Formula & Space group & System & Method & Remark & Result \\
\hline
rhombohedral ZnGaInO$_{4}$ & R3m, No. 160 & Ca$_{\mathrm{Zn}}$, 1 in 4 & DFT-HSE06 & - & substitution energy -2.5 eV \\
rhombohedral SnSc$_{2}$As & R$\bar{3}$m, No. 166 & Ti$_{\mathrm{Sc}}$, 1 in 14 & r2SCAN+SOC & - & density of states within about 0.4 eV of the Fermi level 0.406 states/eV per atom \\
L10 CdPd(110) slab & - & 6.4 Å film & mBEEF & - & density of states within about 0.2 eV of the Fermi level 0.384 states/eV per atom \\
orthorhombic AlMoV$_{2}$ & Ama2, No. 40 & - & DFT-HSE06 & doubtful: it includes the strain energy of another functional's geometry & formation energy -0.2 eV/atom \\